At the SOGGA level, AlC4O2F2 [P-1] (on the lattice of TlC4O2F2) shows a density of states within about 0.4 eV of the Fermi level of 0.180 states/eV per atom.
At the r²SCAN level, Zr5VC6 [C2/m] (-2.25% biaxial strain in the (001) plane) shows a density of states within about 0.4 eV of the Fermi level of 0.254 states/eV per atom, an energy relative to the unstrained cell of 21.66 meV/atom and a mean in-plane stress, positive in tension of -12.76 GPa.
According to r²SCAN, Y6RuO12 [R-3] has a density of states within about 0.4 eV of the Fermi level of 0.287 states/eV per atom, a spin polarisation near the Fermi level of 67.82 % and a largest spin moment on one atom of 1.524 μB.
At the HSE06+D3(BJ) level, NbMoSe4 [P-3m1] (+1.5% uniaxial strain along [11-20], other dimensions held) shows a density of states within about 0.4 eV of the Fermi level of 0.301 states/eV per atom.
According to HSE06, LaY2O4 [Cmcm] has a density of states within about 0.4 eV of the Fermi level of 0.128 states/eV per atom.
According to SOGGA11, TaV5Nb [P-1] has a density of states within about 0.4 eV of the Fermi level of 1.526 states/eV per atom.
According to BEEF-vdW, Al6PSb5 [Pmmm] has a density of states within about 0.4 eV of the Fermi level of 0.496 states/eV per atom.
According to LDA, Ti2Ta2Se7Te [Pm] (-2% biaxial strain in the (001) plane) has a density of states within about 0.4 eV of the Fermi level of 0.460 states/eV per atom.
According to r2SCAN+rVV10, Fe6Pd5Ni [Immm] has a density of states within about 0.4 eV of the Fermi level of 0.629 states/eV per atom, a spin polarisation near the Fermi level of -58.85 % and a largest spin moment on one atom of 3.233 μB.
According to r2SCAN-L, AlGaSnBi2 [I-4m2] has a density of states within about 0.4 eV of the Fermi level of 0.503 states/eV per atom.
At the r²SCAN level, Ag8InSn2 [C2/m] shows a density of states within about 0.4 eV of the Fermi level of 0.291 states/eV per atom.
At the r²SCAN level, TaNbAu8Ag2 [P4/mmm] shows a density of states within about 0.4 eV of the Fermi level of 0.447 states/eV per atom.
According to HSE06, V4NO [I41md] (on the lattice of Ti4NO) has a density of states within about 0.4 eV of the Fermi level of 0.604 states/eV per atom.
According to HSE06, NpAlGa [P3m1] has a density of states within about 0.4 eV of the Fermi level of 0.527 states/eV per atom, a spin polarisation near the Fermi level of 17.27 % and a largest spin moment on one atom of 3.728 μB.
At the LDA level, RhNiSi3Ge [Cm] (remark: doubtful: the average over energy may be far from the value at the Fermi level itself, and can even change the other way) shows a density of states within about 0.4 eV of the Fermi level of 0.277 states/eV per atom.
According to WC, PdAuAl2 [C2/m] has a density of states within about 0.4 eV of the Fermi level of 0.328 states/eV per atom.
According to LDA, Nb3MoSe2Te6 [P3m1] (-1.5% uniaxial strain along [1-100]) has a density of states within about 0.4 eV of the Fermi level of 0.682 states/eV per atom.
At the AM05 level, Mo2Pd2GeSi [Pmc2_1] shows a density of states within about 0.4 eV of the Fermi level of 0.782 states/eV per atom.
According to r²SCAN, UIrSi [Pnma] has a density of states within about 0.4 eV of the Fermi level of 0.994 states/eV per atom, a spin polarisation near the Fermi level of 32.80 % and a largest spin moment on one atom of 1.826 μB.
At the BEEF-vdW level, Zn2CrS4 [Ama2] shows a density of states within about 0.4 eV of the Fermi level of 0.359 states/eV per atom, a spin polarisation near the Fermi level of 89.26 % and a largest spin moment on one atom of 2.131 μB.
At the PBEsol level, Rb2MnFeC6N6 [Fm-3m] (-1% uniaxial strain along [111]) shows a density of states within about 0.4 eV of the Fermi level of 0.265 states/eV per atom, a spin polarisation near the Fermi level of -91.10 %, a largest spin moment on one atom of 0.801 μB, an energy relative to the unstrained cell of 0.059 meV/atom and a uniaxial stress, positive in tension of -0.126 GPa.
At the OFR2 level, WCo2Pt [I-4m2] (spins ferromagnetic) shows a density of states within about 0.4 eV of the Fermi level of 0.848 states/eV per atom, a spin polarisation near the Fermi level of -31.83 % and a largest spin moment on one atom of 1.205 μB.
According to r²SCAN, Nb8Co3Cu [C222] has a density of states within about 0.4 eV of the Fermi level of 0.985 states/eV per atom.
According to r²SCAN, Mn2Pd3Ag4Au2 [C2/m] (no spin) has a density of states within about 0.4 eV of the Fermi level of 1.327 states/eV per atom and an energy relative to the ferromagnetic start of 3354 meV per Mn atom.
At the MS0 level, Co2O [Pnnm] (on the lattice of Co2N) (remark: doubtful: the cell isn't fully relaxed) shows a density of states within about 0.4 eV of the Fermi level of 0.557 states/eV per atom, a spin polarisation near the Fermi level of -77.10 % and a largest spin moment on one atom of 2.001 μB.
According to PBEsol, Sc4CoRu3C8 [I-42m] (at 3 GPa) has a density of states within about 0.4 eV of the Fermi level of 0.427 states/eV per atom.
At the AM05 level, Cd2SnGeAs4 [Ama2] shows a density of states within about 0.4 eV of the Fermi level of 0.207 states/eV per atom.
At the r²SCAN level, Sr4Ga2C [I4_1/amd] shows a density of states within about 0.4 eV of the Fermi level of 0.876 states/eV per atom.
According to PBEsol, Fe2Pd3Pt3 [Fmmm] has a density of states within about 0.4 eV of the Fermi level of 1.001 states/eV per atom and a largest spin moment on one atom of 3.303 μB.
According to BEEF-vdW, CrGeAl2 [I4/mmm] (at 10 GPa) has a density of states within about 0.4 eV of the Fermi level of 0.585 states/eV per atom and a largest spin moment on one atom of 1.704 μB.
According to PBEsol, NbVF6 [I4/mmm] (+2% biaxial strain in the (110) plane, other dimensions held) has a density of states within about 0.4 eV of the Fermi level of 0.532 states/eV per atom, a largest spin moment on one atom of 2.292 μB, an energy relative to the unstrained cell of 9.250 meV/atom and a mean in-plane stress, positive in tension of 4.702 GPa.
At the r²SCAN level, Fe14AlSn [Cmmm] (+2% biaxial strain in the (010) plane, other dimensions held) shows a density of states within about 0.4 eV of the Fermi level of 0.666 states/eV per atom, a spin polarisation near the Fermi level of -53.07 %, a largest spin moment on one atom of 2.950 μB, an energy relative to the unstrained cell of 11.09 meV/atom and a mean in-plane stress, positive in tension of 6.780 GPa.